Simulation summary

hexagonal Cs6AuCuO2 [P-6m2], +1% biaxial strain in the (0001) plane
functional: MACE-MPA-0 (machine-learned potential)
energy difference ΔE with respect to the unstrained lattice: 0.622 meV/atom
mean in-plane stress (negative in compression): 0.244 GPa